Computed values

When cubic perovskite BiBaO3 is calculated with rev-vdW-DF2 (remark: doubtful: it includes the strain energy of another functional's geometry), the formation energy per atom is -2.0 eV/atom.

We ran WC on cubic ScPb2TaO6 (space group Fm-3m) and found that its formation energy per atom is -2.6 eV/atom.

When MoSnO5 (space group Amm2) is calculated with LDA (remark: doubtful: it includes the strain energy of another functional's geometry), the formation energy per atom is -2.0 eV/atom.

When Cs2RbTaSe8 (space group I-42m) is calculated with LDA, the formation energy per atom is -0.7 eV/atom.

We ran MACE-MPA-0 (machine-learned potential) on Hg2O (space group Pn-3m) and found that its formation energy per atom is 0.1 eV/atom.

When HfSi2CGe2 (space group Imm2) is calculated with GGA-PBEsol, the formation energy per atom is 0.1 eV/atom.

We ran GGA-PBEsol on Sc2LaF9 (space group Cmmm) and found that its formation energy per atom is -3.9 eV/atom.

When NiCo2 (space group I4/mcm) is calculated with LDA (remark: doubtful: it includes the strain energy of another functional's geometry), the formation energy per atom is 0.3 eV/atom.